First-principles data

Formula; Space group; Case; Functional; Remark; Result
tetragonal strontium lanthanum gallium oxide SrLaGaO4; I4mm; -; WC; -; average electron effective mass 0.71 m₀
rhombohedral lead lanthanum tantalum oxide Pb3LaTa3O12; R3m; +2% axial strain in the [0001] direction; DFT-PBEsol; -; average volume per atom 13.3 Å³ per atom
monoclinic zirconium titanium oxide ZrTiO4; P2_1; -; DFT-PBEsol; -; average volume per atom 10.6 Å³ per atom
K2NiF4-type Sr2ZrO4; -; biaxial ε_∥ = +0.8%, (001) plane; HSE06@PBE; -; calculated lowest direct band-gap energy E_dir 5.253 eV
hexagonal SiGe3; P-6m2; +2% axial strain in the [1-100] direction; Tersoff (force field); -; "E_strain 3.910 meV/atom; uniaxial normal stress (compression negative) 2.850 GPa"
O3-type NaVS2; -; -; DFT (r2SCAN); not the ground state; highest spin moment of any atom 1.854 Bohr magnetons
rhombohedral RbLuAsI; R3m; at p = 4 GPa; DFT-PBEsol; -; average electron effective mass 0.59 m₀
TlCoRhF6; P42nm; -; PBE+U; -; ΔH_f -1.96 eV/atom
orthorhombic Zr2SiGe; Pmmm; with the lattice vectors of Ti2SiGe; DFT-PBEsol; -; calculated electronic band gap 0.00 eV
orthorhombic titanium molybdenum carbide TiMoC2; Pmm2; -; SevenNet-l3i5 (machine-learned potential); -; ΔH_f -0.27 eV/atom
Ru2CoNi; Pmmm; -; WC; -; net spin moment 0.33 μB/atom
hexagonal dysprosium iron germanide DyFe3Ge2; P6/mmm; -; DFT-PBE; -; ΔH_f -0.36 eV/atom